otherwise H-terminated Si(110), reaction SiH2Cl2(g) → SiH2Cl* + Cl* (dissociative adsorption) at two top atoms that face each other across a trough (bare Si and bare Si), cell cross-section 1.25 nm² parallel to the surface by r2SCAN+rVV10 -> ΔZPE‡ (transition state minus adsorbed state) -0.01 eV, zero-point correction to ETS, with the separated reactants as the zero of energy 0.00 eV, ΔE_ZPE of adsorption, prior to reaction 0.01 eV, ΔZPE of reaction (separated reactants → product) 0.04 eV
β-Si3N4(0001) with 6.0 NH2 and 6.0 NH per nm², reaction N-H* + Ta(NtBu)(NEt2)3 → N-Ta(NHtBu)(NEt2)3* (addition across a double bond), 1.50 nm² cell by r2SCAN+rVV10 -> zero-point correction to the barrier height measured from the adsorbed reactants -0.10 eV, ΔZPE‡ relative to the separated reactants -0.10 eV, ΔE_ZPE for reactant adsorption before reaction 0.00 eV, ΔZPE of reaction from the separated reactants to the product -0.02 eV